Computed values

Calculations on substitutional La on the Ba site (LaBa) in Ba-Sr-Pt-Ga compound BaSrPt2Ga2 (P-3m1, #164) (1 in 4) with r2SCAN meta-GGA (remark: doubtful: the k-mesh, or the interpolation on it, may be too coarse) yield an a of 4.384 angstrom, a c lattice constant of 8.913 angstrom, a mean dopant–neighbour distance over the 12 closest atoms of 3.376 angstrom and an atomic volume change ΔΩ/Ω0 of -1.927 %.

With DFT (PBEsol), we obtain for the (11-20) face of SrNi2F6 (strontium nickel fluoride) (P-31m, #162) (5.2 Å film) a specific surface energy of 0.6 J m-2.

Calculations on substitutional vanadium on the Cr site in W-Cr compound W3Cr (Fm-3m, #225) (1 in 8) with DFT (PBEsol) yield a DOS near EF (about ±0.4 eV) of 0.575 states/eV per atom.

Calculations on the (010) face of YTaN2 (yttrium tantalum nitride) (Pnma, #62) (8.0 Å film) with HSE12s+SOC yield a calculated bandgap of 0.0 eV.

With DFT (PBEsol), we obtain for Cm3CdO4 (R-3m, #166) an a of 6.905 angstrom and a c lattice constant of 8.556 angstrom.

Calculations on neutral Ti on the Al site (TiAl) (next to 3 Al, 1 Cu and 8 Ti) in Ti-Cu-Al compound Ti5Cu2Al3 (P-1, #2) (30-atom cell) with HSE06 hybrid DFT yield a DOS near EF (about ±0.4 eV) of 0.656 states/eV per atom.

Calculations on neutral Si on the Sn site (SiSn) in Zr5Sn3Si (zirconium tin silicide) (P63/mcm, #193) (36-atom cell) with r2SCAN meta-GGA yield a DOS near EF (about ±0.4 eV) of 0.548 states/eV per atom.

Calculations on substitutional In on the Mn site (InMn) in lanthanum cobalt manganite (R-3, #148) (1 in 4) with r2SCAN+rVV10 yield a DOS near EF (about ±0.4 eV) of 0.188 states/eV per atom, a spin polarisation near the Fermi level of -83.31 %, a net magnetic moment of the simulation cell (spin only) of 22 μB and a maximum local spin moment of 2.808 μB.

With r2SCAN meta-GGA, we obtain for Ru2Pt3 (R-3m) an E_f of 0.0 eV atom⁻¹.

Calculations on Ga3Al2N2P3 (Cm, #8) with DFT (PBEsol) yield a Voigt–Reuss–Hill shear modulus of 63.12 GPa, a polycrystalline Young's modulus (Hill) of 159.4 GPa, a Poisson's ratio (Hill) of 0.263, a hardness (Vickers, empirical estimate) of 9.531 GPa, an isotropic aggregate VP of 7.006 km s⁻¹ and a polycrystalline shear wave velocity of 3.974 km s⁻¹.

Calculations on substitutional Si on the As site (SiAs) in BaCaAs2 (barium calcium arsenide) (P-6m2, #187) (1 in 16) with MACE-MPA-0 (machine-learned potential) yield a substitutional energy of 1.7 eV.

Calculations on Ni2PdAu3Zn6 (I4mm) with SevenNet-0 (machine-learned potential) yield a K0 of 127 GPa.

With HSE06 hybrid DFT, we obtain for a neutral Rh-on-In antisite in Rh2PtIn (P4/mmm) (32-atom cell) a DOS near EF (about ±0.4 eV) of 0.605 states/eV per atom.

Calculations on P substituting for O (site 1 of 4) in La2TaNbO8 (P2) (6.25% P) with HSE06 hybrid DFT (remark: doubtful) yield a calculated largest gap near EF of 1.248 eV.

Calculations on the (001) face of V-W-Cr compound V3WCr (C2/m, #12) (17.5 Å film) with DFT (PBEsol) yield a specific surface energy of 3.2 J m-2.

Calculations on the (11-20) surface of In4AlAs3Sb2 (R3m) (4.4 Å film) with r2SCAN meta-GGA yield a nearest-neighbor distance averaged over all atoms of 2.585 angstrom, a slab thickness between the outermost nuclei of 3.184 angstrom and a minimum nearest-neighbour distance of 2.396 angstrom.

With DFT (PBEsol), we obtain for the Mg-Y-Ag compound MgY2Ag (P4/mmm, #123) a lowest zone-center optical phonon frequency (negative if imaginary) of 91.66 cm^-1.

With r2SCAN+D3(BJ), we obtain for substitutional S on the O site (SO) (site 4 of 4) in La2ZnO4 (lanthanum zinc oxide) (P-1, #2) (1 in 16) a substitutional energy of 1.6 eV.

Calculations on substitutional Ag on the Cu site (AgCu) in Hf-Cu compound HfCu2 (P6/mmm, #191) (1 in 24) with HSE06 hybrid DFT (remark: doubtful: it includes the strain energy of another functional's geometry) yield a substitutional energy of 0.4 eV.

Calculations on the (110) face of zinc blende boron phosphide (F-43m, #216) (9.6 Å film) with DFT-LDA yield an IP of 5.7 eV.

With HSE06 hybrid DFT, we obtain for the (11-20) face of CaNbO3 (calcium niobium oxide) (R3c, #161) (5.6 Å film) a DOS near EF (about ±0.2 eV) of 0.341 states/eV per atom.

Calculations on a (11-20)-oriented slab of Ir-Co-Al compound Ir2CoAl (about 8 Å thick) with HSE06 hybrid DFT (remark: doubtful) yield a WF of 4.5 eV.

Calculations on MnFe2Ni3 (C2/m) with MACE-MPA-0 (machine-learned potential) (remark: without LO-TO splitting) yield a highest-frequency Γ mode without LO–TO splitting of 257 cm^-1.

Calculations on neutral Ta on the Ti site (TaTi) in Ti2TaB6 (titanium tantalum boride) (P-31m, #162) (54-atom cell, from the pure elements) with DFT (PBEsol) yield a defect formation energy of 1.2 eV.

Calculations on InPd2SbBi (C2/m, #12) with r2SCAN meta-GGA yield a DOS near EF (about ±0.4 eV) of 0.341 states/eV per atom, a Voigt–Reuss–Hill shear modulus of 26.73 GPa, a polycrystalline Young's modulus (Hill) of 72.95 GPa, a Poisson's ratio (Hill) of 0.365, an isotropic aggregate VP of 3.612 km s⁻¹ and a polycrystalline shear wave velocity of 1.667 km s⁻¹.

Calculations on the neutral Al vacancy (VAl) (site 2 of 2) in In3Al3B2N8 (Cmm2, #35) (32-atom cell) with HSE06 hybrid DFT yield a calculated largest gap near EF of 0.532 eV, a calculated E_LUMO − E_HOMO of 0.000 eV, a net magnetic moment of the simulation cell (spin only) of 3 μB and a maximum local spin moment of 0.493 μB.

With r2SCAN meta-GGA, we obtain for a neutral As vacancy in Nb5B2As (Fmmm) (32-atom cell) a DOS near EF (about ±0.4 eV) of 0.437 states/eV per atom.

With r2SCAN meta-GGA, we obtain for substitutional Cu on the Zn site (CuZn) in Ag-Zn-Ga compound AgZn2Ga (P4/mmm, #123) (1 in 16) an a of 3.426 angstrom, a c lattice constant of 5.339 angstrom, a mean dopant–neighbour distance over the 10 closest atoms of 2.706 angstrom and an atomic volume change ΔΩ/Ω0 of -0.832 %.

Calculations on W2SSeTe2 (P3m1, #156) with r2SCAN+rVV10 yield an a of 3.380 angstrom and a c lattice constant of 13.56 angstrom.

With OFR2, we obtain for a neutral native In interstitial (In_i) in In2Te (indium telluride) (P-3m1, #164) (54-atom cell) (remark: doubtful) a DOS near EF (about ±0.4 eV) of 0.308 states/eV per atom.

Calculations on a neutral Zn vacancy (site 2 of 3) in Cd5Zn3Se8 (Cm) (32-atom cell) with BEEF-vdW yield a calculated largest gap near EF of 0.885 eV and a calculated E_LUMO − E_HOMO of 0.000 eV.

Calculations on a neutral Ti vacancy in CrTiHfN3 (P3m1) (24-atom cell, from the pure elements) with r2SCAN meta-GGA (remark: not the ground state) yield a defect formation energy of 2.8 eV.